Computed values

Ti2SnSSe5 (No. 156) was studied in r²SCAN+D3(BJ), where its formation energy equals -1.03 eV per atom.